First-principles data

CrB-type NbB | r2SCAN meta-GGA | mass density: 7.54 g/cm³ | cohesive energy of the solid: 7.16 eV atom⁻¹ | D(EF): 0.233 per eV per atom [measured: density 7.5 g/cm³ (theoretical (X-ray) density)]